Simulation summary

MACE-MPA-0 (machine-learned potential) gives a neutral missing Zn atom (site 1 of 4) in Zn4MgO5 (space group #8) (30-atom cell, from the pure elements) an E_f of 4.5 eV.